Computed values

N at the Σ3 (112)[1-10] symmetric tilt grain boundary in fcc Rh, one solute atom per 0.71 nm²
functional: r2SCAN meta-GGA
remark: this method missed its lab check
segregation energy from an interstitial site in bulk Rh (negative if bound) (most stable site): -0.79 eV

C at the Rh(111)/TiN(001) coincidence interface, area per solute 1.00 nm², supercell with 16:11 surface cells, rotation angle 4.3°, in-plane strains in TiN of 2.4% and -0.8%
functional: r2SCAN meta-GGA
remark: not checked against measurements; an idealized interface, with no sites tried inside the TiN
segregation energy from an interstitial site in bulk Rh (negative if bound) (most stable site): -0.53 eV